DFT results

H-capped (2×2) InP(001), reaction InCH3(g) → InCH3* (adsorption of a growth species), one H on each dimer, 1.39 nm² cell / HSE06-D3(BJ)//r2SCAN+rVV10 (remark: not checked against measurements) / adsorption energy (negative if bound): -0.95 eV
sinoite (Si2N2O), defect pair of a substitutional C impurity at the N site and H in an interstitial position, charge 0, C1 symmetry, local vibrational mode: the only one, mainly a stretch of C-H / RPBE at r2SCAN's lattice / harmonic vibrational wavenumber: 2967 cm^-1